formula	space group	case	functional	remark	result	observed
cubic Hf3NbO	Pm-3m	-	DFT-r2SCAN	-	calculated density 12.21 g cm⁻³; energy above the lowest-energy combination of other phases 87 meV atom⁻¹; cohesive energy 6.76 eV per atom; density of states at the Fermi level 0.48 per eV per atom	-
hexagonal Y2Mo3N6	P6_3/mcm	-	DFT-HSE06	-	computed min. direct gap 0.58 eV; computed electronic band gap Eg with SOC included 0.57 eV	-
half-Heusler HfRhSb(111) slab	F-43m	-	DFT-r2SCAN	may be polar	E_surf 1.91 J/m²	-
tetragonal Li2Ga2SiTe2S4	I-42d	-	DFT-HSE06	-	computed energy band gap 3.41 eV	-
PtOsP8F24	R3m	(10-11) surface	r²SCAN+rVV10	-	E_surf 0.12 J/m²	-
trigonal Ag4CdAl3(10-11) slab	P3m1	-	DFT-PBEsol	-	E_surf 0.93 J/m²	-
monoclinic Sc4Mg3Si2	P2/m	-	a learned potential, on a structure that the potential relaxed and DFT didn't	-	equilibrium volume V0 from ML force field relaxation only (no DFT relaxation) 20.92 Å3/atom; energy of formation ΔEf from a machine-learned interatomic potential at the geometry optimized with that potential rather than DFT -0.334 eV per atom; ΔE_MLIP vs. competing phases (MLIP-relaxed, not DFT-relaxed) 140 meV atom⁻¹	-
triclinic Na2Cd15Si8O32	P-1	-	DFT-r2SCAN	-	net magnetic moment μ 0.00 μ_B/atom	-
CaBAsO5	P21/c	-	DD-RSH-CAM with spin-orbit coupling	-	computed energy band gap 7.62 eV	-
Sb2O4(SO4)	P2/c	-	DFT-HSE06	-	computed min. direct gap 3.76 eV; computed electronic band gap Eg with SOC included 3.65 eV; calculated density 4.49 g cm⁻³; energy above the lowest-energy combination of other phases -14 meV atom⁻¹	-
Hf4P3N2	P63/mmc	-	DFT-r2SCAN	-	net magnetic moment μ 0.00 μ_B/atom	-
cubic LiScAg2	Fm-3m	-	DFT-r2SCAN	-	volume 18.0 Å3/atom	-
tetragonal In4PbBi3	I4/mcm	-	r²SCAN+rVV10	-	incompressibility 46 GPa	-
gamma-calcium orthosilicate	Pnma	-	PBE0	-	heat of formation -3.19 eV per atom	formation enthalpy -539 kcal/mol (γ, single crystal, 298 K)
triclinic Al2H4BC2P2O8(PO4)	P-1	-	DFT-HSE06	-	volume 12.1 Å3/atom	-
Mg8Zn3GaSe12	Cm	-	HSEsol	-	volume 24.9 Å3/atom	-
lime (calcia)	-	-	HSE06 with spin-orbit coupling where it matters, at 300 K	-	electron density-of-states effective mass (HSE06) 1.28 m₀	-
epsilon-bismuth trioxide	-	-	DFT-PBEsol	-	shear modulus 25 GPa; modulus of elasticity 57 GPa	Bi2O3 (β (tetragonal)): Young's modulus 90 GPa (490 nm film on fused quartz, (021) oriented, nanoindentation)
monoclinic Ir10Cu2Au16Be12Cd2Al3	C2/m	-	DFT-r2SCAN	-	incompressibility 174 GPa	-
TiNb7N12	Pm	-	r²SCAN, Reuss's bound at 300 K	-	r2SCAN Reuss-averaged bulk modulus at 300 K 305.3 GPa	-
In2SiO5	P-1	-	r²SCAN+rVV10	-	shear modulus 67 GPa; modulus of elasticity 172 GPa	-
RbCu9MgMnSb4S13	C2	-	DFT-HSE06	-	computed min. direct gap 2.15 eV; calculated density 4.43 g cm⁻³; energy above the lowest-energy combination of other phases 45 meV atom⁻¹	-
triclinic Li4BeO3	P-1	-	DFT-r2SCAN	-	calculated density 2.13 g cm⁻³; energy above the lowest-energy combination of other phases 5 meV atom⁻¹; cohesive energy 4.56 eV per atom	-
monoclinic ferrous molybdate (FeMoO4)	P2/c	-	r²SCAN+U	-	maximum magnetic moment on an individual atom 3.42 μ_B; saturation magnetisation μ_0M_s 0.00 T	-
tetragonal NaB5C	P4mm	-	DFT-r2SCAN	-	shear modulus 96 GPa; modulus of elasticity 240 GPa	-
Pb2Hf2Ge11O30	C2/m	-	r²SCAN+rVV10	-	net magnetic moment μ 0.00 μ_B/atom	-
Er2OS2	P21/c	-	DFT-HSE06	4f levels left out	computed energy band gap 3.63 eV	-
ThScCu4	F-43m	(110) surface	DFT-r2SCAN	-	workfunction 3.94 eV	-
tetragonal FeNi2Rh	P4/mmm	-	DFT-r2SCAN	-	volume 11.9 Å3/atom	-
TlAgMgCdSe4	Pc	-	DFT-r2SCAN	-	heat of formation -0.67 eV per atom	-
rhombohedral Y3O4F	R-3m	-	DFT-r2SCAN	-	incompressibility 148 GPa	-
cubic Ba2YTcO6	Fm-3m	-	DFT-r2SCAN	-	shear modulus 70 GPa; modulus of elasticity 183 GPa	-